DFT results

* As14 In2 Te19 (P1), closely spaced dopants: rVV10 energy of the pair relative to the two isolated defects -0.144 eV
* Ba12Sr3P2Te13 (Fmm2), close pair: DFT-LDA (remark: doubtful: it includes the strain energy of another functional's geometry) energy of the pair relative to the two isolated defects 0.111 eV